DFT results

Formula	Space group	Method	Remark	Result
trigonal cesium lithium plutonium chloride (Cs3Li2PuCl9)	P-3m1, #164	r2SCAN+U	-	Js 0.10 T
Ba3SrOs2O9	P-3m1	DFT (r2SCAN)	-	valence-band hole effective mass within the ab plane 2.0 m_0; hole effective mass along c 5.9 m_0
tetragonal Zr4Cu3 intermetallic	I4/mmm, #139	DFT (r2SCAN)	-	imaginary part of the interband dielectric function at 0.5 eV 54; imaginary part of the interband dielectric function at 0.75 eV 43; imaginary part of the interband dielectric function at 1 eV 39; imaginary part of the interband dielectric function at 1.25 eV 30; imaginary part of the interband dielectric function at 1.5 eV 24; imaginary part of the interband dielectric function at 2 eV 26
trigonal manganese nickel antimonide (Mn2NiSb6)	P-31m, #162	DFT (r2SCAN)	-	distance between the nearest nickel and antimony atoms 2.61 angstrom; distance between the nearest manganese and antimony atoms 2.68 angstrom
tetragonal Sc3Co2Pt intermetallic	P4/mmm, #123	DFT (r2SCAN)	-	volume dependence of the magnetic moment, ∂ln m/∂ln V 1.73; incompressibility K 117 GPa
triclinic strontium vanadium oxide (Sr16V12O39)	P1, #1	r2SCAN+U	-	compression modulus 147 GPa
trigonal ZnGeTeO6	P312, #149	r2SCAN shifted to the HSE06 gap	-	threshold energy for direct absorption of 1 per micrometer 4.13 eV; theoretical E_onset − Eg 0.20 eV; threshold energy for direct absorption of 10 per micrometer 5.56 eV; direct-transition absorption coefficient α(589 nm) 0.00 per μm; ideal solar conversion efficiency of a 0.5 micron thick PV cell without phonon-assisted absorption 0.0 %
monoclinic barium silver bismuth oxide (Ba2AgBiO6)	C2/m, #12	DFT (r2SCAN)	-	compression modulus 78 GPa
monoclinic titanium niobium silicide (Ti2Nb3Si4)	P21/c, #14	DFT (r2SCAN)	-	stiffness matrix element C44 99.2 GPa; stiffness matrix element C55 92.8 GPa; stiffness matrix element C66 119 GPa; stiffness matrix element C15 10.1 GPa; stiffness matrix element C25 -2.3 GPa; stiffness matrix element C35 -8.6 GPa
triclinic RhPd3Pt8 intermetallic	P1, #1	DFT (r2SCAN)	-	DOS at the Fermi level (SOC included) 1.48 per eV per atom
Au3In2Sb2	C2/m	DFT (r2SCAN)	-	stiffness matrix element C46 10.1 GPa
orthorhombic SrCu2GeSe4	Ama2, #40	DFT (r2SCAN)	-	band gap pressure coefficient 20.6 meV/GPa; theoretical hydrostatic deformation potential of the gap (dE_g/dlnV) -0.94 eV; theoretical direct band gap deformation potential ∂Eg,dir/∂ln V -0.62 eV; incompressibility K 45.8 GPa
tetragonal lithium manganese tin oxide (Li2MnSnO4)	I-4m2, #119	DFT (r2SCAN)	-	average manganese spin moment with its induced spin polarisation included 4.92 μ_B
cubic Li2AgSn intermetallic	Fm-3m, #225	DFT (r2SCAN)	-	average net Bader charge per Li atom 0.85 e; average net Bader charge per Ag atom -0.71 e; average net Bader charge per Sn atom -0.98 e
Ba5Au2N2	C2/m	r2SCAN+rVV10	-	N_5d(EF) of Ba in states/(eV·Ba atom) 0.24; N_5d(EF) of Au in states/(eV·Au atom) 0.016; N_2p(EF) of N in states/(eV·N atom) 0.14
orthorhombic MgZr3PdPt2In2	Amm2, #38	DFT (r2SCAN)	-	stiffness matrix element C44 53.7 GPa; stiffness matrix element C55 69.7 GPa; stiffness matrix element C66 77.1 GPa
Cs2Cu2ThTe4	C2/m	r2SCAN+rVV10	-	b-axis electron effective mass 0.38 m_0; electron effective mass along the c axis 0.46 m_0; effective electron mass along a* 3.7 m_0
BaYFe4O7	P21	r2SCAN+U	-	oxygen 2p occupation number per atom 5.2; barycentre of the filled part of the O 2p band referenced to the valence band edge Ev -3.90 eV
rhombohedral Y2PS	R-3m, #166	DFT (r2SCAN)	-	compression modulus 92 GPa
rhombohedral ordered CsMg0.5Zn1.5F6	R-3m, #166	DFT (r2SCAN)	-	worst-axis resistivity scaling figure of merit ρ0 × λ 121 ×10⁻¹⁶ Ω m²; transport spin polarization Pt -100 %
hexagonal titanium manganese arsenide (Ti6MnAs2)	P-62m, #189	DFT (r2SCAN)	metallic, and in good metals electrons carry most of the heat	ratio of bulk modulus to shear modulus 1.71; longitudinal wave speed cL 6.36 km/s; vt 3.64 km/s; mean acoustic wave velocity 4.05 km/s; θD 480 K; glass limit of κ_lat 1.2 W/m-K
monoclinic barium aluminum bromide (BaAl2Br8)	P2/c, #13	r2SCAN+rVV10	-	average atomic basin volume of barium from Bader analysis 27.5 Å3; average atomic basin volume of aluminum from Bader analysis 5.3 Å3; average atomic basin volume of bromine from Bader analysis 41.4 Å3
tetragonal BaIr2Al2 intermetallic	P4/nmm, #129	DFT (r2SCAN)	metallic, and in good metals electrons carry most of the heat	ratio of bulk modulus to shear modulus 2.49; longitudinal wave speed cL 3.99 km/s; vt 2.04 km/s; mean acoustic wave velocity 2.29 km/s; θD 250 K; glass limit of κ_lat 0.61 W/m-K
monoclinic strontium cadmium uranium oxide (Sr2CdUO6)	P21/c, #14	hybrid DFT (HSE06)	-	theoretical smallest direct band-gap energy Eg,dir 3.78 eV; theoretical Eg (with SOC) 3.47 eV; theoretical direct band gap with SOC 3.50 eV